A Si atom (bonded to 2 Si at 2.35 Å and 1 Ge at 2.55 Å; 2.0 Å from the defect's centre; 7.9 Å into the Si0.75Ge0.25 from the interface) at a Si vacancy (charge 0; 8.9 Å into the Si0.75Ge0.25 from the interface) in a stack of SiO2 on the (001) surface of Si0.75Ge0.25 constrained in plane to the silicon lattice was studied in HSE06 ΔSCF (remark: atoms' shifts narrowly missed their lab check; one small model of the interface; the alloy is an ordered stand-in; the frozen core made Si's shifts 12% too large in test molecules; not converged with the cell's size), where its ΔBE(Si 2p) vs. the interior average of defect-free Si0.75Ge0.25 equals -0.01 eV.
Within r2SCAN+rVV10//rev-vdW-DF2, the reaction Si2H6* → 2 SiH3* on Si-terminated PtSi(011) (axes b < a < c) precovered with 5.1 F per nm² (1.58 nm² cell) (remark: not checked against measurements; it may split as it lands) is found to have a ΔEr (each adsorbed species calculated separately) of -0.56 eV.
A Ga atom (bonded to 4 O; 2.75 Å from the defect) at interstitial H (charge +1; as a hydroxyl; nearest metals Ga at 2.4 Å, Zn at 2.6 Å, Zn at 2.6 Å, Ga at 2.8 Å and Zn at 3.1 Å) in amorphous In-Ga-Zn-O (In:Ga:Zn = 1:3:6) was studied in r²SCAN (remark: such values missed their lab check; a learned potential made the glass; the sign means little, as η is near 1), where its nuclear quadrupole coupling constant C_Q of ⁷¹Ga equals 18.8 MHz and its η (EFG) equals 0.93.
Lithium at the gallium position complexed with sulfur at the oxygen position in β-gallium(III) oxide in C2/m (charge -1, spin 1/2, on the Ga site with 4 O at a mean 1.84 Å and the O site with 3 Ga at a mean 1.91 Å, about Cs symmetry, nucleus: O with 3 Ga at 1.83 to 1.95 Å, 2.96 Å from the atom with the most spin, mean of 2 alike) was studied in HSE06 (remark: this charge is never the stable one), where its ¹⁷O HFC principal value Aii (lowest in magnitude) equals -4.23 MHz, its ¹⁷O A-tensor eigenvalue of intermediate magnitude equals -4.55 MHz, its largest-magnitude principal value of the ¹⁷O hyperfine tensor equals -16.5 MHz and its core correction A1c to the ¹⁷O Fermi-contact hyperfine coupling equals 3.03 MHz.
Phosphorus at the silicon position complexed with a hafnium vacancy in zircon-type hafnium orthosilicate (charge 0, spin 1/2, about C1 symmetry, nucleus: O with 1 Si at 1.63 Å and 2 Hf at 2.10 to 2.33 Å, 2.76 Å from the atom with the most spin) was studied in r2SCAN on HSE06 geometries (remark: this charge is never the stable one; in a test radical the isotropic part was over 25% off the all-electron value), where its ¹⁷O Fermi contact term equals -8.05 MHz and its ¹⁷O dipolar hyperfine coupling T (A∥ = a_iso + 2T) equals -7.20 MHz.
Within LAK on r2SCAN geometries, an In atom (bonded to 6 O; 2.23 Å from the defect) at an O vacancy with two H 4.3 Å away (charge 0; as two H on metals; the missing O was bonded to 4 In; the metals nearest to the vacant site are In at 2.2 Å, In at 2.7 Å, In at 2.7 Å, In at 2.9 Å and Zn at 3.0 Å) in amorphous In-Zn oxide (In:Zn = 1:2) (remark: such values missed their lab check, which had only other elements; a learned potential made the glass; includes a lasting rearrangement of the glass) is found to have a ¹¹⁵In quadrupolar coupling constant C_Q of -145 MHz.
Si-H bond oxidation by peracetic acid (CH3CO3H) together with HF in water, with the Si(SiH3)2(OH)-H cluster representing silicon (3 further explicit waters, etchant at 1 mol/L, its parts already together, multistep oxidation) was studied in r2SCAN-D4/SMD//B3LYP-D4 (remark: this method missed its lab check), where its G(reactant complex) − G(separated reactants) at 25 °C equals 12.1 kJ mol⁻¹, its relative free energy ΔG of the adduct IM1 at 25 °C (separated reactants taken as zero) equals 50.6 kJ mol⁻¹, its ΔG‡ of TS2 (4 H transfers) measured from the separated reactants at 25 °C equals 52.9 kJ mol⁻¹, its G_rel of intermediate 2 (adduct, 25 °C, reference: reactants at infinite separation) equals 39.9 kJ mol⁻¹, its Gibbs energy of the third transition state relative to the separated reactants (H-O forms, Si-H breaks, O-O breaks and 3 H transfers, 25 °C) equals 58.2 kJ/mol and its G_rel of the product complex (25 °C, reference: infinitely separated reactants) equals -422.7 kJ mol⁻¹.
Within optB88-vdW on rev-vdW-DF2 geometries, an ordered monolayer of the carboxylic acid C13H10O2 (R-COOH → RCOO* + ½ H2, R = biphenyl-4-yl) on bare W(110) surface (remark: not checked against measurements; a small difference, which magnifies errors; at one density or more, a carboxylate has bent over, and binds through its carbon too) is found to have a reaction energy per additional molecule as coverage goes from 3.54 to 4.04 nm⁻² (negative if favourable) of -3.4 eV.
An O atom (bonded to 1 In and 3 Zn at 1.88 to 2.14 Å) in amorphous In-Zn oxide (In:Zn = 1:3) (defect-free, quenched sample 5) was studied in r²SCAN (remark: such values missed their lab check; a learned potential made the glass), where its C_Q (e²qQ/h) of ¹⁷O equals -2.71 MHz and its η (EFG) equals 0.89.
Within B3LYP-D4/C-PCM, the second transition state (TS2) of H3O⁺-assisted hydrolytic cleavage of the Si–N bond in the Si3N4 cluster model SiF3–NHSiH3 in water (2 further explicit waters, etchant at 1 mol/L, associative path; at this point: H transfer) is found to have a Si–N distance to the leaving group of 1.770 Å and an unsigned wavenumber of the imaginary mode of 867 cm⁻¹.
Within RPBE//r2SCAN+rVV10, the reaction O-SiH2(NEt2)* + H2O → O-SiH2(OH)* + HNEt2 (co-reactant's ligand exchange; following O-H* + SiH2(NEt2)2 → O-SiH2(NEt2)* + HNEt2; the grafted Si is bonded to one O of the surface) on hydroxylated α-Al2O3 (0001) with a bridging OH density of 15.3 nm⁻² (1.37 nm² cell) (remark: r2SCAN+rVV10 missed its lab check on barriers; a higher saddle may lie on the way) is found to have a forward barrier from the adsorbed state of 1.73 eV, a barrier height measured from the separated reactants of 1.52 eV and an Ea,rev (from adsorbed products) of 2.01 eV.
Within PBEsol on r2SCAN+rVV10 geometries, a short-circuited TaN(111)/Hf0.5Zr0.5O2(001)/TaN(111) capacitor with a polar Pca2_1 film and Ta-terminated electrodes (8 cation planes thick, ordered alloy, rock-salt TaN strained to fit the film, abrupt single-domain model, polarization counted from cubic fluorite, with 1/2 N added for each outermost cation at its top interface) (remark: not checked against measurements; an electrode reconstructed; such voltages were far off in lab checks, mostly with the wrong sign) is found to have a built-in voltage (ΦBn,top − ΦBn,bottom)/q at D = 0 of -0.41 V.
water-induced Ge–O bond scission in aqueous Ge(OH)3-OGe(OH)3 (a molecular model of GeO2) (2 further explicit waters, in pure water, associative path) was studied in ωB97M-V/SMD//B3LYP-D4 (remark: this method missed its lab check; the change with temperature is unreliable), where its activation free energy at 80 °C (largest rise from the reactants or any earlier minimum) equals 71.6 kJ mol⁻¹, its base-10 logarithm of the per-bond Eyring rate (s⁻¹) in neat water at 80 °C equals 2.3, its activation free energy at 160 °C (largest rise from the reactants or any earlier minimum) equals 89.3 kJ mol⁻¹ and its base-10 logarithm of the per-bond Eyring rate (s⁻¹) in neat water at 160 °C equals 2.2.
the surface reaction CH3OH_ads → CH3O_ads + H_ads on Mo(110) with 6.2 × 10¹⁴ cm⁻² of preadsorbed I (1.12 nm² cell) was studied in harmonic transition-state theory on RPBE//rev-vdW-DF2, where its log10 of the reverse reaction rate per site in s⁻¹ at unit coverages and 300 °C equals 0.8.
Within LAK on r2SCAN geometries, a Ga atom (bonded to 4 O; 2.70 Å from the defect) at interstitial H (charge -1; as H on metal; nearest metals Zn at 1.7 Å, Ga at 1.7 Å, Ga at 2.7 Å, Zn at 2.8 Å and Zn at 3.1 Å) in amorphous Ga-Zn mixed oxide with a molar Ga-to-Zn ratio of 1:2 (remark: such values missed their lab check; a learned potential made the glass; usually not the lowest form at this charge) is found to have a nuclear quadrupole coupling constant C_Q of ⁷¹Ga of 15.3 MHz.
Within r²SCAN, an O atom (bonded to 1 In and 3 Zn; to 1 In and 2 Zn without the defect; 3.90 Å from the defect) at interstitial H (charge +1; as a hydroxyl; nearest metals Zn at 2.3 Å, Zn at 2.4 Å, Ga at 2.8 Å, Zn at 3.1 Å and Ga at 3.2 Å) in amorphous In-Ga-Zn-O (In:Ga:Zn = 1:1:2) (remark: not checked against measurements; a learned potential made the glass; without the cell's charged background, about 0.2 eV higher per unit of positive charge; with the core hole its sign may differ) is found to have an O 1s BE shift (initial state only) vs. mean O BE of the defect-free film of 0.72 eV and an initial-state O 1s core-level binding energy shift relative to the same atom in the defect-free structure of 0.97 eV.
Silicon at the gallium position complexed with a gallium vacancy in zinc-blende gallium(III) arsenide in F-43m (in its lowest form at each charge) was studied in DD-r2SCAN, where its lowest principal value of the defect elastic dipole, q = -1, Fermi energy at the valence-band maximum (expansion positive) equals -12.2 eV, its intermediate principal component of the defect elastic dipole in charge state -1, Fermi energy at the valence-band maximum, positive for a defect that expands the host equals -6.4 eV and its maximum principal elastic dipole, charge -1, EF − E_VBM = 0 (positive for expansion) equals -5.1 eV.
Within PBEsol, the silver interstitial in cubic boron nitride (in the lowest form on its migration path) (remark: not checked against measurements) is found to have a relaxation volume ΔV_rel of the 0 charge state of 23.8 Å^3.
Within HSE06, sodium at the niobium position in rhombohedral LN in R3c (with the pure elements as reservoirs) (remark: a hybrid suits this metal reservoir poorly; not checked against measurements) is found to have a ground-state defect charge for EF − EV = Eg/2 of -4 e, a charge-state +3 formation energy (EF at the VB maximum) of 5.94 eV, a charge-state +2 formation energy (EF at the VB maximum) of 7.51 eV, a charge-state +1 formation energy (EF at the VB maximum) of 9.14 eV, a charge-state 0 formation energy (EF at the VB maximum) of 10.92 eV and a charge-state -4 formation energy (EF at the VB maximum) of 18.94 eV.
Within r2SCAN ΔSCF on r2SCAN+rVV10 geometries, an O atom (in H3O2Si; bonded to O and Si) of the adsorbed product of the step O-SiH3* + H2O2 → O-SiH2(OOH)* + H2 (earlier: SiH3(NiPr2) binds at O-H and loses NiPr2 as HNiPr2) on α-cristobalite SiO2(101) slab with single (Q3) silanols at a coverage of 4.9 nm⁻² (coverage 0.61 per nm²) (remark: its lab check passed, but had no case like this; the product may have lower forms; less sure, as electrons probably drifted into a level that the hole pulls down) is found to have an EB(O 1s) (adsorbate-free surface E_vac = 0, calibrated to one experimental line) of 539.15 eV, a ΔEB(O 1s) relative to the substrate line of 1.18 eV and an O 1s XPS shift due to final-state effects, measured from the substrate's own peak of 0.09 eV.
Within PBEsol, atomic hydrogen adsorbed on the (100) surface of titanium mononitride in Fm-3m (unreconstructed, with the step along [010], on the vicinal (501) surface with terraces 10.5 Å wide, one H per 8.4 Å of step, with H at the step, bonded to 1 Ti of the step's foot and 1 Ti of the step's edge) is found to have a height relative to the unrelaxed step edge of -0.19 Å, a signed horizontal distance from the ideal, unrelaxed step edge (downhill positive) of 1.78 Å and a d_min(H-Ti) of 1.93 Å.
Within r²SCAN, Ni-doped Σ3 (112)[1-10] symmetric tilt grain boundary of fcc Al (one solute atom per 0.78 nm²) (remark: not checked against measurements; may depend on the cell's size) is found to have a solute segregation energy at the fracture surface, lowest-energy site of both surfaces, relative to a substitutional site in bulk Al (negative means attraction to the surface) of -0.03 eV.
An In atom (bonded to 5 O; 3.76 Å from the defect) at interstitial H (charge -1; as H on metal; nearest metals In at 1.8 Å, In at 1.8 Å, In at 3.2 Å, In at 3.5 Å and In at 3.6 Å) in amorphous In-Zn mixed oxide with a molar In-to-Zn ratio of 2:1 was studied in r²SCAN (remark: not checked against measurements; a learned potential made the glass; usually not the lowest form at this charge; includes a lasting rearrangement of the glass; without the cell's charged background, about 0.2 eV higher per unit of positive charge; with the core hole its sign may differ), where its In 1s BE shift (initial state only) vs. mean In BE of the defect-free film equals -0.36 eV and its initial-state In 1s core-level binding energy shift relative to the same atom in the defect-free structure equals -0.10 eV.
Within RPBE//rev-vdW-DF2, CH3OH* → CH3O* + H* on Ru(0001) at a TMM precoverage of 2.9 nm⁻² (1.02 nm² cell, tmm: trimethylenemethane) (remark: not checked against measurements) is found to have a ΔEr (each adsorbed species calculated separately) of 0.54 eV.